First-principles data

Calculations on the reaction Ga(CH3)3(g) + H* → Ga(CH3)2* + CH4(g) (exchange with a surface group; the two bonds swap partners) at a surface Si atom on H-saturated Si(001)-(2×1) surface (2.36 nm² cell) with transition-state theory on RPBE//r2SCAN+rVV10 (remark: not checked against measurements) yield a log10 reaction rate (s⁻¹ per free site, from the gas, 1 Torr, 400 °C) of -10.4, a log10 reaction rate (s⁻¹ per free site, from the gas, 1 Torr, 600 °C) of -7.7, a log10 reaction rate (s⁻¹ per free site, from the gas, 1 Torr, 800 °C) of -6.0 and a log10 reaction rate (s⁻¹ per free site, from the gas, 1 Torr, 1000 °C) of -4.8.

Calculations on the etch step (*O)2SiF2 + SF4(g) → (*O)SiF3 + *OSF3 (SF4 breaking the Si-O back bond) on α-quartz SiO₂(0001) with a geminal silanol density of 9.7 nm⁻² (1.44 nm² cell) with transition-state theory on HSE06-D3(BJ)//r2SCAN+rVV10 with a ωB97M-V cluster correction (remark: r2SCAN+rVV10 missed its lab check on barriers) yield a log10 reaction rate (s⁻¹ per free site, from gas, 1 Torr, 25 °C) of -34.6, a log10 reaction rate (s⁻¹ per free site, from gas, 1 Torr, 250 °C) of -19.8, a log10 reaction rate (s⁻¹ per free site, from gas, 1 Torr, 600 °C) of -11.8, a log10 of the rate constant in s⁻¹ for passage from the adsorbed state through the TS at 25 °C of -30.7, a log10 of the rate constant in s⁻¹ for passage from the adsorbed state through the TS at 250 °C of -12.9 and a log10 of the rate constant in s⁻¹ for passage from the adsorbed state through the TS at 600 °C of -3.4.